Computed values

r2SCAN gives an In atom (bonded to 6 O; 3.76 Å from the defect) at an O vacancy holding one H (charge -1; as H on metal; the missing O was bonded to 1 In, 1 Ga and 1 Zn; nearest metals In at 1.8 Å, Zn at 1.9 Å, Ga at 2.1 Å, In at 2.7 Å and In at 3.5 Å) in non-crystalline InGaZnO4 (remark: such values missed their lab check, which had only other elements; a learned potential made the glass; it may ionize in a larger cell; metals trap two of the electrons, and in HSE06 such forms are almost never as stable as charge +1) a quadrupole coupling C_Q of ¹¹⁵In of 105 MHz and a field-gradient asymmetry η of 0.57.
transition-state theory on ωB97M-V//r²SCAN+rVV10 gives MoO2Cl2 adsorbed on a full inhibitor layer of bis(dimethylamino)dimethylsilane (bound by SiMe2(NMe2)2 + 2 H* → SiC4H13N* + C2H7N; 2.0 per nm²), less one molecule per cell, on native oxide of tungsten, modeled as amorphous WO3 with 4.1 OH per nm² (surface cell area 1.46 nm²) (remark: not checked against measurements; one patch of a glass that a learned potential made; with estimated vibrations) a Arrhenius activation energy of molecular desorption (400 °C) of 1.17 eV, a log10 of the rate constant of molecular desorption in s⁻¹ (250 °C) of 6.6, a log10 of the rate constant of molecular desorption in s⁻¹ (400 °C) of 9.1 and a log10 of the rate constant of molecular desorption in s⁻¹ (550 °C) of 10.7.
PBEsol predicts that wurtzite GaN with Y on 33.3% of the cation sites ((0001) film at +3% biaxial strain, one quasi-random Ga32Y16N48 cell) (remark: the same calculation in r2SCAN+rVV10 missed its lab check) has an optical permittivity perpendicular to c of 6.77 and an optical permittivity along c of 6.80.
LC-ωPBE-D3(BJ)/SMD//B3LYP-D4 gives the aqueous reaction HF + H14OSi9 (SMILES O[Si]12[SiH2][SiH]3[SiH2][SiH]([SiH2][SiH]1[SiH2]3)[SiH2]2) → H15FOSi9 (SMILES O[Si]1(F)[SiH2][SiH]2[SiH2][SiH]([SiH3])[SiH2][SiH]1[SiH2]2) (in pure water, 1 M undissociated molecules, continuum solvation only) (remark: checked against only a few measurements; the continuum hydrates HF too weakly) a Gibbs energy of reaction at 25 °C of -91.3 kJ/mol.